formula	symmetry	system	method	remark	result
WAlO4	C2/m	+1% isotropic strain within the (010) plane	HSE06	without LO-TO splitting	highest Γ-point phonon frequency 886 cm^-1
BaCdGa	P63/mmc	on the lattice of BaCdSn	PBEsol	-	lowest Γ-point phonon frequency excluding acoustic modes (imaginary reported as negative) 44.70 cm^-1
CaScB4	P6/mmm	-	PBEsol	-	bulk modulus B 159 GPa
K2TeBr3Cl3	Cm	-	MACE-MPA-0 (machine-learned potential)	-	lowest Γ-point phonon frequency excluding acoustic modes (imaginary reported as negative) -31.09 cm^-1
Tl4AsBi3	P-43m	-	r²SCAN+D3(BJ)	-	DOS near EF (about ±0.2 eV) 0.204 states/eV per atom
Sn2GePb5	Cmm2	+1% isotropic strain within the (001) plane	r²SCAN	-	lattice constant a 9.509 Å; b lattice parameter 9.600 Å; c 6.652 Å; volumetric mass density 7.361 g/cm3; mean nearest-neighbour (NN) spacing 2.826 Å; minimum first-shell coordination distance d_min of Ge 2.732 Å
B19 MoPt	-	-2.4% isotropic strain within the (010) plane	LDA	-	atomic volume 14.3 Å³/atom
In4N2PAs	I-4	-1.5% isotropic strain within the (001) plane	PET-OMAD-S (machine-learned potential)	-	lowest Γ-point phonon frequency excluding acoustic modes (imaginary reported as negative) 70.29 cm^-1